{"formula": "Ba8Hf3Sb4O24", "sg": "I4/mmm", "xc": "r²SCAN", "modulus of rigidity [GPa]": 89.0, "Young's modulus [GPa]": 220, "negative ratio of transverse to axial strain": 0.24, "density [g/cm³]": 7.34, "K [GPa]": 141, "A_U": 0.00}
{"formula": "In2RhY6", "sg": "P-62m", "xc": "r²SCAN", "modulus of rigidity [GPa]": 25.4, "Young's modulus [GPa]": 66.5, "negative ratio of transverse to axial strain": 0.31, "density [g/cm³]": 5.70, "K [GPa]": 58.0, "A_U": 0.17}
{"formula": "La2GeSb", "sg": "Cmcm", "xc": "r2SCAN+rVV10", "modulus of rigidity [GPa]": 32.3, "Young's modulus [GPa]": 81.9, "negative ratio of transverse to axial strain": 0.27, "density [g/cm³]": 6.29, "K [GPa]": 57.4, "A_U": 1.7}
{"formula": "FeNa4O4", "sg": "P-1", "xc": "r2SCAN+U", "modulus of rigidity [GPa]": 30.2, "Young's modulus [GPa]": 77.2, "negative ratio of transverse to axial strain": 0.28, "density [g/cm³]": 2.96, "K [GPa]": 57.1, "A_U": 0.55}